Calculated properties

formula, case, method, remark, result
non-crystalline SiO₂ with 4.1 surface OH groups per square nanometer, "reaction O-H* + Ru(EtCp)2 → O-Ru(EtCp)* + EtCpH (Ru(EtCp)2 = bis(ethylcyclopentadienyl)ruthenium) at a full inhibitor layer of butanoic acid (bound by nPrCOOH + OH* → C4H7O2* + H2O; 3.4 per nm²), A = 1.45 nm², P = 10 Pa", transition-state theory on rev-vdW-DF2//r2SCAN+rVV10, not checked against measurements; a higher saddle may lie on the way; one patch of a glass that a learned potential made; the slab has a lower form; with estimated vibrations, "base-10 logarithm of the per-site net rate in s⁻¹ at 150 °C, assuming no competing reactions -44.5; base-10 logarithm of the per-site net rate in s⁻¹ at 250 °C, assuming no competing reactions -36.6; base-10 logarithm of the per-site net rate in s⁻¹ at 350 °C, assuming no competing reactions -31.2"
reaction Ta((CH3)3CN)(NH2)* → Ta((CH3)3CNH)(NH)* on N-terminated ε-TaN(10-11), -, RPBE//rev-vdW-DF2, this method puts whole depositions too far uphill, ΔE_rxn (species adsorbed separately) 0.16 eV
non-crystalline InGaZnO₄ carrying 6.9 OH per nm² of surface, "surface O atom (bonded to Ga, and to W of the adsorbate; 0.6 Å below the adsorbate-free surface's top heavy atom) beside the adsorbed product of the step O-WF5* + H2O → O-WF4(OH)* + HF (earlier: WF6 binds at O-H and loses F as HF), surface coverage 0.86 nm⁻²", HSE06 ΔSCF on r2SCAN+rVV10 geometries, "its lab check passed, but had no case like this; one small patch, and a learned potential made the glass; the surface is metastable, as it has a lower form; the product may have lower forms", oxygen 1s ionisation energy referred to the adsorbate-free surface's vacuum level after calibration against a single measured line 536.63 eV; O 1s binding energy shift relative to the substrate peak 2.10 eV
the reaction Ti(HF)NF3* → TiNF3* + HF* on N/Ti-terminated TiN(100), -, harmonic transition-state theory on rev-vdW-DF2, this method missed its lab check on barriers; freeing the products takes more than this barrier; a reactant or product has no intact minimum, log10(k_f/s⁻¹) at 200 °C 8.8; log10(k_f/s⁻¹) at 300 °C 9.6; log10(k_f/s⁻¹) at 400 °C 10.1